Computed values

Lu2Ni2O7 in Fd-3m, #227
functional: PBEsol+DMFT
largest lasting moment of a d shell in the paramagnet: 0.032 μB
largest instantaneous moment of a d shell: 1.202 μB

HfVS4 in C2/m, on the lattice of HfSnS4
functional: PBEsol+DMFT
largest lasting moment of a d shell in the paramagnet: 1.109 μB
largest instantaneous moment of a d shell: 1.916 μB
mass enhancement of the quasiparticles: 2.091

Ni9GeSb2 in P4/mmm
functional: PBEsol+DMFT
largest lasting moment of a d shell in the paramagnet: 0.097 μB
largest instantaneous moment of a d shell: 1.014 μB
mass enhancement of the quasiparticles: 1.448

NiCo5Ge3 in P63/mcm
functional: PBEsol+DMFT
largest lasting moment of a d shell in the paramagnet: 0.371 μB
largest instantaneous moment of a d shell: 1.456 μB
mass enhancement of the quasiparticles: 1.605

Hf5AlRh4 in P4/mmm, #123
functional: PBEsol+DMFT
largest lasting moment of a d shell in the paramagnet: 0.074 μB
largest instantaneous moment of a d shell: 1.240 μB
mass enhancement of the quasiparticles: 1.052

V3Se2Te4 in P-6m2, #187
functional: PBEsol+DMFT
largest lasting moment of a d shell in the paramagnet: 0.787 μB
largest instantaneous moment of a d shell: 1.990 μB
mass enhancement of the quasiparticles: 1.783

VGaF3 in Pm-3m, #221
functional: PBEsol+DMFT
largest lasting moment of a d shell in the paramagnet: 2.947 μB
largest instantaneous moment of a d shell: 2.990 μB

HfZr3Mo2Si4 in Amm2, -1% biaxial strain in the (001) plane
functional: PBEsol+DMFT
largest lasting moment of a d shell in the paramagnet: 0.080 μB
largest instantaneous moment of a d shell: 1.737 μB
mass enhancement of the quasiparticles: 1.058